r2SCAN, of the electrons alone, at long wavelengths gives kyanite (Al2SiO5) (space group P-1) an optical anisotropy Δn of 0.014 and a refractive index n of 1.710. Experimentally, it has a size of the birefringence of 0.016 (kyanite, single crystal, at 589 nm) and a refractive index of 1.72 (kyanite, at 589 nm, mineral).
r2SCAN, of the electrons alone, at long wavelengths gives AcAlN2 (space group P212121, #19) an optical anisotropy Δn of 0.115 and a refractive index n of 2.493.
r2SCAN, of the electrons alone, at long wavelengths predicts that LiMgAlP2 (space group I-4, #82) has an optical anisotropy Δn of 0.010 and a refractive index n of 2.609.
HSE06, of the electrons alone, at long wavelengths gives HfNb4O8 (space group P63/mmc) an optical anisotropy Δn of 1.197 and a refractive index n of 2.982.
r2SCAN, of the electrons alone, at long wavelengths gives BiGaO3 (space group Cm, #8) an optical anisotropy Δn of 0.212 and a refractive index n of 2.253.
r2SCAN, of the electrons alone, at long wavelengths gives TaO(PO4) (space group Cc, #9) an optical anisotropy Δn of 0.282 and a refractive index n of 1.919.
r2SCANh, of the electrons alone, at long wavelengths gives rhombohedral BiAlO3 (space group R3c, #161) an optical anisotropy Δn of 0.054 and a refractive index n of 2.270.
r2SCAN, of the electrons alone, at long wavelengths gives SrAl2O4 (space group C2, #5) an optical anisotropy Δn of 0.021 and a refractive index n of 1.662. As measured, SrAl2O4 (P21) has a refractive index of 1.649 (at 589 nm, least principal value).
r2SCAN, of the electrons alone, at long wavelengths gives PbSnGe2Te4 (space group R3m) an optical anisotropy Δn of 0.345 and a refractive index n of 5.900.
r2SCANh, of the electrons alone, at long wavelengths predicts that monoclinic Bi2O3 has an optical anisotropy Δn of 0.152 and a refractive index n of 2.347. In experiments on it, the refractive index is 2.42 (α (bismite), at 589 nm).
r2SCAN, of the electrons alone, at long wavelengths predicts that TlBiTe2 (space group R-3m, #166) has an optical anisotropy Δn of 0.274 and a refractive index n of 4.822.
r2SCAN, of the electrons alone, at long wavelengths gives CaGaB3O7 (space group Cmme, #67) an optical anisotropy Δn of 0.042 and a refractive index n of 1.778.
r2SCANh, of the electrons alone, at long wavelengths predicts that LiNbWO6 (space group R3, #146) has an optical anisotropy Δn of 0.455 and a refractive index n of 1.976.
HSEsol, of the electrons alone, at long wavelengths predicts that BaY2S4 (space group Pnma, #62) has an optical anisotropy Δn of 0.053 and a refractive index n of 2.323.
r2SCAN, of the electrons alone, at long wavelengths predicts that NaSbSe2 (space group R-3m, #166) has an optical anisotropy Δn of 1.101 and a refractive index n of 3.262.
r2SCANh, of the electrons alone, at long wavelengths gives ordered HgSn0.5Si0.5P2 (space group I-4, #82) an optical anisotropy Δn of 0.042 and a refractive index n of 3.441.
r2SCAN, of the electrons alone, at long wavelengths predicts that KBa5Hf5NbO18 (space group Pmmm, #47) has an optical anisotropy Δn of 0.006 and a refractive index n of 2.103.
HSEsol, of the electrons alone, at long wavelengths predicts that HgBe4Te5 (space group I-4, #82) has an optical anisotropy Δn of 0.014 and a refractive index n of 2.763.
r2SCANh, of the electrons alone, at long wavelengths gives ordered ZnI0.5Br2.5 (space group C2, #5) an optical anisotropy Δn of 0.435 and a refractive index n of 1.837.
r2SCANh, of the electrons alone, at long wavelengths gives YMg5Al9C10 (space group Cm, #8) an optical anisotropy Δn of 0.241 and a refractive index n of 2.771.
r2SCANh, of the electrons alone, at long wavelengths gives Ta3SiO6 (space group R-3, #148) an optical anisotropy Δn of 0.169 and a refractive index n of 2.470.
r2SCAN, of the electrons alone, at long wavelengths predicts that CaTiO3 (space group R3c, #161) has an optical anisotropy Δn of 0.089 and a refractive index n of 2.285. As measured, CaTiO3 (Pnma) has a refractive index of 2.4 (single crystal, at 589 nm). As measured, CaTiO3 (perovskite, Pnma) has a size of the birefringence of 0.017 (at 589 nm).
r2SCAN+U, of the electrons alone, at long wavelengths gives TiV2O7 (space group P1, #1) an optical anisotropy Δn of 0.253 and a refractive index n of 2.434.
PBE0, of the electrons alone, at long wavelengths predicts that Mg2Ti3O8 (space group P-1, #2) has an optical anisotropy Δn of 0.356 and a refractive index n of 2.046.
HSE06, of the electrons alone, at long wavelengths gives K2Hf3O6(O2) (space group P21/m) an optical anisotropy Δn of 0.113 and a refractive index n of 1.770.
PBEsol+U, of the electrons alone, at long wavelengths predicts that K5MnZrNbO5F6 (space group P-421m, #113) has an optical anisotropy Δn of 0.242 and a refractive index n of 1.772.
r2SCAN, of the electrons alone, at long wavelengths predicts that In2AlAsSe3 (space group P2221) has an optical anisotropy Δn of 0.092 and a refractive index n of 2.775.
r2SCAN, of the electrons alone, at long wavelengths predicts that Na6BeO4 (space group P63mc, #186) has an optical anisotropy Δn of 0.021 and a refractive index n of 1.681.
r2SCAN, of the electrons alone, at long wavelengths predicts that Si(BO3)F (space group R3, #146) has an optical anisotropy Δn of 0.117 and a refractive index n of 1.386.
r2SCAN, of the electrons alone, at long wavelengths predicts that KBaTiNbO6 (space group R3m, #160) has an optical anisotropy Δn of 0.103 and a refractive index n of 2.260.
HSE06, on the structure from r2SCAN, of the electrons alone, at long wavelengths gives monoclinic Gd2O3 (space group C2/m) an optical anisotropy Δn of 0.039 and a refractive index n of 2.013. Experiment gives it a refractive index of 2.04 (B-type, at 589 nm, only one index listed).
r2SCAN, of the electrons alone, at long wavelengths predicts that Li3MgZrNb3W4O24 (space group P2, #3) has an optical anisotropy Δn of 0.210 and a refractive index n of 2.123.